{"formula": "hexagonal MoP", "case": "-1.5% biaxial strain in the (0001) plane, other dimensions held", "xc": "DFT (PBEsol)", "nearest-neighbor distance averaged over all atoms [Å]": 2.418, "shortest Mo–neighbor distance in the first coordination shell [Å]": 2.418, "longest Mo bond length in the first coordination shell [Å]": 2.418}